Q: What does PET-OMat-S (machine-learned potential) give for a N2NbTa(11-20) slab in P-6m2, hexagonal (slab thickness = 5.9 Å)?
A: The surface energy γ is 2.18 J/m^2.

Q: What does PET-MAD-S 1.6 (machine-learned potential) give for a MoSi6W2(001) slab in C222, orthorhombic (slab thickness = 19.9 Å)?
A: The surface energy γ is 1.87 J/m^2.

Task: estimate the MACE-MPA-0 (machine-learned potential) result for a HfNiSi2V(100) slab in I-4m2, tetragonal (slab thickness = 7.5 Å).
Answer: surface energy γ 2.01 J/m^2

Q: What does CHGNet 0.3.0 (machine-learned potential) give for the (010) surface of TaVO5 in P21/m (7.4 Å film)?
A: The surface energy γ is 0.37 J/m^2.

Q: What does DFT-PBEsol give for a cubic lutetium dihydride(110) slab (slab thickness = 5.3 Å)?
A: The surface energy γ is 1.42 J/m^2.

Task: estimate the PET-MAD-S 1.6 (machine-learned potential) result for the (10-10) surface of ZrV2N3 in P-3m1 (10.5 Å film).
Answer: surface energy γ 2.14 J/m^2

Q: What does EAM (force field) give for an AlCo2Cu2(110) slab in Imm2, orthorhombic (slab thickness = 6.2 Å)?
A: The surface energy γ is 1.55 J/m^2.

Task: estimate the DFT-PBEsol result for a Cu3Ni2(10-11) slab in R-3m, rhombohedral (slab thickness = 8.6 Å).
Answer: surface energy γ 2.31 J/m^2

Task: estimate the DFT-PBEsol result for a cesium monosilicide(001) slab in Cmcm, orthorhombic (slab thickness = 11.7 Å).
Answer: surface energy γ 0.32 J/m^2

Q: What does PET-OMat-S (machine-learned potential) give for an AlCo2Rh(110) slab in Pmmm, orthorhombic (slab thickness = 6.3 Å)?
A: The surface energy γ is 1.57 J/m^2.

Task: estimate the DFT (r2SCAN) result for the (0001) surface of Mo3InSe3 in P63/m (11.1 Å film) (remark: doubtful: it includes the strain energy of another functional's geometry).
Answer: surface energy γ 0.92 J/m^2

Task: estimate the SevenNet-0 (machine-learned potential) result for a Co2Pd4Si3(010) slab in Amm2, orthorhombic (slab thickness = 15.5 Å).
Answer: surface energy γ 1.65 J/m^2

Q: What does PET-MAD-S 1.6+D3(BJ) (machine-learned potential) give for the (11-20) surface of Cd2ZnS2Se in P3m1 (4.1 Å film)?
A: The surface energy γ is 0.49 J/m^2.

As measured, SiC (hexagonal, P63mc) has a mean surface energy of 3 J/m².
Q: What does non-SCC DFTB (tight binding) give for a carborundum(10-10) slab in P63/mmc, hexagonal (slab thickness = 7.4 Å)?
A: The surface energy γ is 1.46 J/m^2.

Q: What does MACE-MPA-0 (machine-learned potential) give for a C14 Fe2Ti(10-10) slab (slab thickness = 4.0 Å)?
A: The surface energy γ is 2.34 J/m^2.

Q: What does DFT (r2SCAN) give for a tungsten digermanide(100) slab in I4/mmm, tetragonal (slab thickness = 14.9 Å)?
A: The surface energy γ is 2.07 J/m^2.

Task: estimate the DFT (LDA) result for an AsGa2P(11-20) slab in P3m1, trigonal (slab thickness = 5.9 Å) (remark: doubtful: it includes the strain energy of another functional's geometry).
Answer: surface energy γ 0.86 J/m^2

Q: What does DFT (LDA) give for the (001) surface of pyrite-type SnO2 in Pa-3 (10.2 Å film) (remark: doubtful: it includes the strain energy of another functional's geometry)?
A: The surface energy γ is 1.92 J/m^2.

Task: estimate the WC result for a dhcp lanthanum metal(0001) slab (slab thickness = 21.2 Å) (remark: doubtful: it includes the strain energy of another functional's geometry).
Answer: surface energy γ 0.76 J/m^2

Task: estimate the MACE-MPA-0 (machine-learned potential) result for an As2Ga3Sb(11-20) slab in P3m1, trigonal (slab thickness = 8.2 Å).
Answer: surface energy γ 0.46 J/m^2

Q: What does DFT (LDA) give for an Ag3AsCa3P2(10-10) slab in P-62m, hexagonal (slab thickness = 12.1 Å) (remark: doubtful: it includes the strain energy of another functional's geometry)?
A: The surface energy γ is 1.23 J/m^2.

Task: estimate the DFT-PBEsol result for a copper monoxide(101) slab in P42/mmc, tetragonal (slab thickness = 10.1 Å).
Answer: surface energy γ 0.76 J/m^2

Task: estimate the DFT-PBEsol result for an Al2CoRu(110) slab in P4/mmm, tetragonal (slab thickness = 6.2 Å).
Answer: surface energy γ 2.48 J/m^2

Q: What does PET-OMat-S (machine-learned potential) give for the (001) surface of CrGeTe2 in Pnnm (6.1 Å film)?
A: The surface energy γ is 0.43 J/m^2.

Q: What does DFT (r2SCAN) give for an Al2Ru(100) slab in I4/mmm, tetragonal (slab thickness = 12.5 Å)?
A: The surface energy γ is 2.71 J/m^2.

Task: estimate the PET-OMat-S (machine-learned potential) result for a rock-salt germanium carbide(001) slab (slab thickness = 6.5 Å).
Answer: surface energy γ 0.73 J/m^2

Q: What does DFT (r2SCAN) give for the (010) surface of Ni2GeSi in Pmc21 (11.3 Å film) (remark: doubtful: it includes the strain energy of another functional's geometry)?
A: The surface energy γ is 2.16 J/m^2.

Task: estimate the DFT-PBE result for a Mg3SeTe2(10-10) slab in P63mc, hexagonal (slab thickness = 11.7 Å).
Answer: surface energy γ 0.29 J/m^2

Q: What does DFT-PBEsol give for a barium yttrium niobate(110) slab in Fm-3m, cubic (slab thickness = 12.0 Å) (remark: doubtful: it includes the strain energy of another functional's geometry)?
A: The surface energy γ is 1.28 J/m^2.

Task: estimate the r2SCAN+rVV10+SOC result for a CaGaPt(010) slab in Pnma, orthorhombic (slab thickness = 8.8 Å) (remark: doubtful: it includes the strain energy of another functional's geometry).
Answer: surface energy γ 1.26 J/m^2

Task: estimate the DFT (r2SCAN) result for the (11-20) surface of CuPt-ordered InGaAs2 in R3m (8.4 Å film) (remark: doubtful: it includes the strain energy of another functional's geometry).
Answer: surface energy γ 0.57 J/m^2

Task: estimate the DFT-PBEsol result for an AgS3Ta(110) slab in Cmcm, orthorhombic (slab thickness = 13.0 Å).
Answer: surface energy γ 0.92 J/m^2